DFT results

Compound; Symmetry; Method; Result
NiSnBi; R-3m, #166; r2SCAN+rVV10; resistivity × MFP, worst axis 23.2 ×10⁻¹⁶ Ω m²
SbTe2Se6; C2/m, #12; r2SCAN+rVV10; resistivity × MFP, worst axis 78.9 ×10⁻¹⁶ Ω m²
MgZr6Rh5; Immm; DFT (r2SCAN); resistivity × MFP, worst axis 22.6 ×10⁻¹⁶ Ω m²
Y3Ni8In; R3m, #160; DFT (r2SCAN); resistivity × MFP, worst axis 22.8 ×10⁻¹⁶ Ω m²
TiCu2Al3; Cmmm, #65; DFT (r2SCAN); resistivity × MFP, worst axis 20.5 ×10⁻¹⁶ Ω m²
NbMnGa2; P4/mmm, #123; DFT (r2SCAN); resistivity × MFP, worst axis 23.9 ×10⁻¹⁶ Ω m²
AgPdTeO6; P-31c, #163; DFT (r2SCAN); "resistivity × MFP, worst axis 45.7 ×10⁻¹⁶ Ω m²; spin polarization of the current -100 %"
Rb2NaNiBr6; R-3m, #166; r2SCAN+U+rVV10; resistivity × MFP, worst axis 256 ×10⁻¹⁶ Ω m²
HfCuZn2; Cmcm, #63; DFT (r2SCAN); resistivity × MFP, worst axis 17.4 ×10⁻¹⁶ Ω m²
Nb2RuAl3; P63/mmc; DFT (r2SCAN); resistivity × MFP, worst axis 16.0 ×10⁻¹⁶ Ω m²
Ca6Al2Bi; Immm, #71; DFT (r2SCAN); resistivity × MFP, worst axis 59.1 ×10⁻¹⁶ Ω m²
Au3Sb2; R-3m; DFT (r2SCAN); resistivity × MFP, worst axis 11.1 ×10⁻¹⁶ Ω m²
Ca2AuGa4Al3; P-4m2, #115; DFT (r2SCAN); resistivity × MFP, worst axis 76.4 ×10⁻¹⁶ Ω m²
La2Cu7Ga3; P2/m, #10; DFT (r2SCAN); resistivity × MFP, worst axis 15.9 ×10⁻¹⁶ Ω m²
Ba2AgGa4Ge3; P-4m2; DFT (r2SCAN); resistivity × MFP, worst axis 87.5 ×10⁻¹⁶ Ω m²
U3Ni2P4; C2/m, #12; DFT (r2SCAN); "resistivity × MFP, worst axis 30.6 ×10⁻¹⁶ Ω m²; spin polarization of the current 17 %"
Ir2Ga2Si; P-3m1, #164; DFT (r2SCAN); resistivity × MFP, worst axis 15.1 ×10⁻¹⁶ Ω m²
RuPt8; I4/mmm, #139; DFT (r2SCAN); "resistivity × MFP, worst axis 7.96 ×10⁻¹⁶ Ω m²; spin polarization of the current 31 %"
Hf2ZrAs; Cmcm, #63; DFT (r2SCAN); resistivity × MFP, worst axis 40.1 ×10⁻¹⁶ Ω m²
La2Pt8Sb; Amm2, #38; DFT (r2SCAN); resistivity × MFP, worst axis 29.6 ×10⁻¹⁶ Ω m²
BaMg3Ga; P2_1/m, #11; DFT (r2SCAN); resistivity × MFP, worst axis 50.4 ×10⁻¹⁶ Ω m²
Cu2Nb3Se6; Cmc2_1, #36; DFT (r2SCAN); resistivity × MFP, worst axis 58.0 ×10⁻¹⁶ Ω m²
URhGa5; P4/mmm, #123; DFT (r2SCAN); resistivity × MFP, worst axis 26.9 ×10⁻¹⁶ Ω m²
HoAlGe; Cmcm, #63; DFT (r2SCAN); resistivity × MFP, worst axis 29.4 ×10⁻¹⁶ Ω m²